First-principles data

When an O atom (neighbours Ga at 1.87 Å (which has 4 O), Zn at 2.03 Å (4 O), In at 2.06 Å (3 O), Zn at 2.17 Å (4 O); 3.27 Å from the defect) at an O vacancy (charge +2; the missing O was bonded to 2 In and 2 Zn; nearest metals In at 2.4 Å, In at 2.4 Å, Zn at 2.6 Å, Zn at 3.4 Å and Zn at 3.5 Å) in amorphous In-Ga-Zn oxide (In:Ga:Zn = 2:1:3) is calculated with r²SCAN with a full core hole (remark: such values missed their lab check; a learned potential made the glass), the oxygen K-edge absorption threshold shift ΔE relative to the same atom in the absence of the defect is -1.16 eV and the shift of the intensity-weighted mean energy of the O K-edge absorption vs. the same atom with the defect absent is 0.10 eV.